Calculated properties

HSE predicts that CuCdAlS3 in Cm, monoclinic (-1% biaxial strain in the (001) plane) has a longest distance from Cd to its first shell of neighbours of 2.582 Å and a strain normal to the (001) plane of 1.079 %.
HSE gives CdHgZn2Se4 in Cm, monoclinic (-2% uniaxial strain along [100]) a longest distance from Cd to its first shell of neighbours of 2.640 Å and a mean transverse strain of 0.655 %.
HSE gives Li2CdGeSe2Te2 in Fmm2, orthorhombic (-1% biaxial strain in the (010) plane) a longest distance from Cd to its first shell of neighbours of 2.828 Å and a strain normal to the (010) plane of 0.602 %.
HSE predicts that MgCd2Se3 in Cmc21, orthorhombic (-1% biaxial strain in the (001) plane) has a longest distance from Cd to its first shell of neighbours of 2.660 Å and a strain normal to the (001) plane of 0.860 %.
HSE gives Cu2CdSiS2Se2 in Fmm2, orthorhombic (at 1 GPa) a longest distance from Cd to its first shell of neighbours of 2.622 Å and a change in volume of -1.431 %.
r²SCAN predicts that MgCd3SeTe3 in Pmm2, orthorhombic (-1% uniaxial strain along [010]) has a longest distance from Cd to its first shell of neighbours of 2.830 Å and a mean transverse strain of 0.351 %.
r²SCAN predicts that Cd2Hg2ZnSe5 in Cm (-0.75% biaxial strain in the (001) plane) has a longest distance from Cd to its first shell of neighbours of 2.654 Å and a strain normal to the (001) plane of 0.921 %.
r²SCAN gives CsAuCdSe2 in Cmme, orthorhombic (-1.5% biaxial strain in the (001) plane) a longest distance from Cd to its first shell of neighbours of 2.698 Å and a strain normal to the (001) plane of 1.603 %.
r²SCAN gives CdZn2SSe2 in Cm, monoclinic (+1% uniaxial strain along [100]) a longest distance from Cd to its first shell of neighbours of 2.655 Å and a mean transverse strain of -0.279 %.
r²SCAN predicts that Mg2ZnCdTe4 in Pm (-1.2% biaxial strain in the (001) plane) has a longest distance from Cd to its first shell of neighbours of 2.824 Å and a strain normal to the (001) plane of 1.148 %.
HSE gives ordered CdSe0.6Te0.4 in Imm2, orthorhombic (-1.6% biaxial strain in the (010) plane) a longest distance from Cd to its first shell of neighbours of 2.830 Å and a strain normal to the (010) plane of 1.521 %.
HSE predicts that ordered CdS0.25Se0.75 in Pmn21, orthorhombic (at 3 GPa) has a longest distance from Cd to its first shell of neighbours of 2.619 Å and a change in volume of -4.985 %.